{"compound": "freestanding HfO2 membrane with (100) faces and 6 cation layers, derived from the polar oIII polymorph (Pca2_1)", "system": "polarization along c, 1×2 in-plane cell, no adsorbates, 1 Si-for-Hf substitutions per 51 Å² cell, dopants one cation layer below the surface", "method": "r2SCAN+rVV10", "remark": "this method missed its lab check; the doped film is only metastable; includes the doped film's leaving its phase with the dopants in the middle", "energy of segregation from the middle of the slab (negative if exothermic) [eV per Si]": 0.107}
{"compound": "free-standing (111) slab of monoclinic (P21/c) ZrO2 with 6 cation layers", "system": "bare film, 1 Zr replaced by Si per 49 Å², dopants one cation layer below the surface", "method": "LDA on r2SCAN+rVV10 geometries", "remark": "the same calculation in r2SCAN+rVV10 missed its lab check", "energy of segregation from the middle of the slab (negative if exothermic) [eV per Si]": -0.740}
{"compound": "free-standing (-111) slab of monoclinic (P21/c) Hf0.5Zr0.5O2 with 6 cation layers", "system": "Hf and Zr in alternate planes, 2×1 cell, bare, doped with 1 Si for Hf per 88 Å² cell, dopants in the second cation layer", "method": "LDA on r2SCAN+rVV10 geometries", "remark": "the same calculation in r2SCAN+rVV10 missed its lab check", "energy of segregation from the middle of the slab (negative if exothermic) [eV per Si]": -0.050}